Within r2SCAN + SOC + Boltzmann transport with a constant mean free path, SnNi2Hf2 (P4/mbm, no. 127) (cell and coordinates from the r²SCAN meta-GGA) (remark: the same calculation in r2SCAN missed its lab check; so anisotropic that a polycrystal's value can lie far from the mean) is found to have an apparent carrier concentration from the magnitude of the mean Hall coefficient at 295 K of 1.70 ×10²² cm⁻³ and a μ_H(295 K) per nm of mean free path of 2.13 cm²/Vs.
Within LAK + Boltzmann transport with a constant mean free path, Li7Ge2 (Cmmm, no. 65) (r2SCAN-relaxed structure, c < a < b) (remark: the same calculation in r2SCAN missed its lab check; so anisotropic that a polycrystal's value can lie far from the mean) is found to have an apparent carrier concentration from the magnitude of the mean Hall coefficient at 295 K of 3.44 ×10²² cm⁻³ and a μ_H(295 K) per nm of mean free path of 0.368 cm²/Vs.
InAuLu (P-62m, no. 189) (cell and coordinates from the r²SCAN meta-GGA) was studied in PBEsol + Boltzmann transport with a constant mean free path (remark: the same calculation in r2SCAN missed its lab check; so anisotropic that a polycrystal's value can lie far from the mean), where its apparent carrier concentration from the magnitude of the mean Hall coefficient at 295 K equals 0.353 ×10²² cm⁻³ and its μ_H(295 K) per nm of mean free path equals 7.42 cm²/Vs.
Ni2GeP (Pbcm, no. 57) (r2SCAN-optimized geometry, lattice parameters a > b > c) was studied in PBEsol + Boltzmann transport with a constant mean free path (remark: the same calculation in r2SCAN missed its lab check), where its apparent carrier concentration from the magnitude of the mean Hall coefficient at 295 K equals 38.1 ×10²² cm⁻³ and its μ_H(295 K) per nm of mean free path equals 0.163 cm²/Vs.
BaAs3 (C2/m, no. 12) (r2SCAN-optimized geometry, lattice parameters a > b > c) was studied in r2SCAN + Boltzmann transport with a constant mean free path (remark: this method missed its lab check; without dispersion, so weakly bound layers or chains may lie too far apart; its Fermi surface is small, so slight doping could change this greatly; it has a gap, or nearly one, in some functional, so may be no metal; so anisotropic that a polycrystal's value can lie far from the mean), where its apparent carrier concentration from the magnitude of the mean Hall coefficient at 295 K equals 0.0195 ×10²² cm⁻³ and its μ_H(295 K) per nm of mean free path equals 7.82 cm²/Vs.
Sn2K (P6_3/mmc, no. 194) (cell and coordinates from the r²SCAN meta-GGA) was studied in LAK + Boltzmann transport with a constant mean free path (remark: the same calculation in r2SCAN missed its lab check), where its apparent carrier concentration from the magnitude of the mean Hall coefficient at 295 K equals 4.32 ×10²² cm⁻³ and its μ_H(295 K) per nm of mean free path equals 0.857 cm²/Vs.
Ru2La5 (C2/c, no. 15) (structure optimized with r2SCAN, axes chosen so that a > c > b) was studied in r2SCAN + Boltzmann transport with a constant mean free path (remark: this method missed its lab check; the bands' parts of the mean Hall coefficient nearly cancel, so unequal scattering could change even its sign), where its apparent carrier concentration from the magnitude of the mean Hall coefficient at 295 K equals 16.0 ×10²² cm⁻³ and its μ_H(295 K) per nm of mean free path equals 0.133 cm²/Vs.
Rh3YB2 (P6/mmm, no. 191) (cell and coordinates from the r²SCAN meta-GGA) was studied in r2SCAN + SOC + Boltzmann transport with a constant mean free path (remark: the same calculation in r2SCAN missed its lab check; so anisotropic that a polycrystal's value can lie far from the mean), where its apparent carrier concentration from the magnitude of the mean Hall coefficient at 295 K equals 7.15 ×10²² cm⁻³ and its μ_H(295 K) per nm of mean free path equals 0.696 cm²/Vs.
HfB12 (Fm-3m, no. 225) (cell and coordinates from the r²SCAN meta-GGA) was studied in HSE06 + Boltzmann transport with a constant mean free path (remark: the same calculation in r2SCAN missed its lab check), where its apparent carrier concentration from the magnitude of the mean Hall coefficient at 295 K equals 2.74 ×10²² cm⁻³ and its μ_H(295 K) per nm of mean free path equals 1.75 cm²/Vs.
LiIrB (Fddd) (r2SCAN structure, axes a < b < c) was studied in r2SCAN + Boltzmann transport with a constant mean free path (remark: this method missed its lab check; the bands' parts of the mean Hall coefficient nearly cancel, so unequal scattering could change even its sign), where its apparent carrier concentration from the magnitude of the mean Hall coefficient at 295 K equals 1.54 ×10²² cm⁻³ and its μ_H(295 K) per nm of mean free path equals 0.732 cm²/Vs.
Within r2SCAN + SOC + Boltzmann transport with a constant mean free path, Pb3Na (Pm-3m, no. 221) (cell and coordinates from the r²SCAN meta-GGA) (remark: the same calculation in r2SCAN missed its lab check) is found to have an apparent carrier concentration from the magnitude of the mean Hall coefficient at 295 K of 2.09 ×10²² cm⁻³ and a μ_H(295 K) per nm of mean free path of 2.19 cm²/Vs.
Mo2BC (Cmcm) (r2SCAN structure, axes c < a < b) was studied in LAK + Boltzmann transport with a constant mean free path (remark: the same calculation in r2SCAN missed its lab check; the lattice has imaginary phonons at 295 K in one or more functionals; so anisotropic that a polycrystal's value can lie far from the mean), where its apparent carrier concentration from the magnitude of the mean Hall coefficient at 295 K equals 3.26 ×10²² cm⁻³ and its μ_H(295 K) per nm of mean free path equals 1.72 cm²/Vs.